Formula, Space group, Case, Method, Remark, Valence band maximum below the vacuum level [eV]
2H-AgGaO₂(101̄0) slab, -, -, r2SCAN, -, 5.59
rhombohedral ordered ZnSe₀.₈S₀.₂(112̄0) slab, "R3m, rhombohedral", -, r2SCAN, -, 6.02
triclinic Ga₂GeO₅(010) slab, "P1̄, triclinic", -, r2SCAN, -, 7.71
B1 BrNa(100) slab, -, -, r2SCAN+rVV10, -, 6.66
orthorhombic NNd₃S₃(100) slab, "Pnma, orthorhombic", -, r2SCAN+rVV10, 4f levels left out, 5.04
hexagonal AgO₂Sc(101̄0) slab, "P6₃/mmc, hexagonal", -, r2SCAN, -, 5.47
orthorhombic AgSSb(100) slab, "Pnma, orthorhombic", -, r2SCAN, -, 4.85
triclinic CaO₅Si₂(211) slab, "P1̄, triclinic", -, r2SCAN, -, 6.77
orthorhombic Cs₂MnS₂(010) slab, "Ibam, orthorhombic", -, r2SCAN, -, 2.62
monoclinic Br₆Li₂Re(001) slab, "C2/m, monoclinic", -, r2SCAN+rVV10, -, 6.75
Zn2OS, I-42d, (102) surface, r2SCAN+rVV10, -, 6.23
trigonal Cu₁₈InO₃₆Sc₁₇(101̄0) slab, "P3̄m1, trigonal", -, r2SCAN, -, 4.89